First-principles data

extra H₂O molecule, whole or dissociated into two OH groups, in amorphous Ga-Zn oxide (Ga:Zn = 1:2), at a site beside a void where it rests at charge 0 as two hydroxyls, with O bonded to Ga at 1.92 Å, Zn at 2.00 Å, Zn at 2.19 Å, and O bonded to Ga at 1.86 Å, Zn at 1.95 Å | HSE06 (relaxed in HSE06) (remark: a learned potential made the glass; not checked against measurements, and a related check on crystals missed; one site in one model) | E(2 OH) − E(intact molecule) -0.24 eV
one added water molecule (whole or as two hydroxyls) in amorphous In-Ga-Zn oxide (In:Ga:Zn = 1:1:4), at a site beside a void where it rests at charge 0 as two hydroxyls, with O bonded to Zn at 2.06 Å, Zn at 2.14 Å, In at 2.20 Å, and O bonded to Zn at 2.06 Å, In at 2.20 Å | HSE (remark: a learned potential made the glass; not checked against measurements, and a related check on crystals missed; one site in one model; includes a lasting rearrangement of the glass) | E(2 OH) − E(intact molecule) -1.32 eV